Computed values

| formula | symmetry | functional | result |
|---|---|---|---|
| AgMn3O8 | C2/m | r2SCAN+U | elastic stiffness C11 97.2 GPa; elastic stiffness C12 56.8 GPa; elastic stiffness C13 30.9 GPa; elastic stiffness C22 202 GPa; elastic stiffness C23 62.2 GPa; elastic stiffness C33 92.5 GPa |
| Ni13Pd2 | P-1 | r²SCAN | elastic stiffness C11 297 GPa; elastic stiffness C12 139 GPa; elastic stiffness C13 169 GPa; elastic stiffness C22 289 GPa; elastic stiffness C23 167 GPa; elastic stiffness C33 271 GPa |
| YNi3CuAl | P2/m | r²SCAN | elastic stiffness C46 10.0 GPa |
| schaurteite (Ca3Ge(SO4)2(OH)6·3H2O) | - | r²SCAN | elastic stiffness C11 84.7 GPa; elastic stiffness C12 33.5 GPa; elastic stiffness C13 37.5 GPa; elastic stiffness C33 139 GPa; elastic stiffness C44 34.2 GPa |
| τ-Sc2Ni21B6 | - | r²SCAN | elastic stiffness C11 349 GPa; elastic stiffness C12 171 GPa; elastic stiffness C44 99.0 GPa |
| La3Cu2Ge4 | C2/m | r²SCAN | elastic stiffness C44 60.7 GPa; elastic stiffness C55 51.9 GPa; elastic stiffness C66 58.8 GPa; elastic stiffness C15 -11.5 GPa; elastic stiffness C25 1.0 GPa; elastic stiffness C35 -13.3 GPa |
| C5H8BrCuF2NO2 | P2_1/m | r2SCAN+rVV10 | elastic stiffness C11 66.6 GPa; elastic stiffness C12 16.4 GPa; elastic stiffness C13 18.8 GPa; elastic stiffness C22 31.5 GPa; elastic stiffness C23 7.6 GPa; elastic stiffness C33 62.5 GPa |
| BiZrNbO6 | P-31c | r²SCAN | elastic stiffness C11 291 GPa; elastic stiffness C12 140 GPa; elastic stiffness C13 97.0 GPa; elastic stiffness C33 152 GPa; elastic stiffness C44 71.0 GPa; elastic stiffness C15 18.5 GPa |